a-Fe72B23Cu5
functional: r2SCAN meta-GGA
remark: a learned potential made the glass
mass density: 7.354 g/cm3
average coordination number: 12.1
average nearest-neighbor bond length: 2.455 Å
formation energy per atom (E_form): 0.033 eV per atom